Simulation summary

ordered In0.625Ga0.375As (#6) by r²SCAN -> E − E(Pmm2 order, 38% unlike pairs) 4.624 meV atom⁻¹